Computed values

## rhombohedral ordered PbZr0.5Ti0.5O3 in R3m, Co on the Ti site
r²SCAN results
net atomic charge of Co from Bader analysis, defect charge state +4: 1.77 e
net atomic charge of Co from Bader analysis, defect charge state +1: 1.77 e
net atomic charge of Co from Bader analysis, defect charge state 0: 1.70 e
net atomic charge of Co from Bader analysis, defect charge state -1: 1.52 e
net atomic charge of Co from Bader analysis, defect charge state -2: 1.38 e

## HfO2 in P42/nmc, interstitial Co
r²SCAN results
remark: this charge state isn't settled
net atomic charge of Co from Bader analysis, defect charge state 0: 0.45 e
net atomic charge of Co from Bader analysis, defect charge state -3: -0.55 e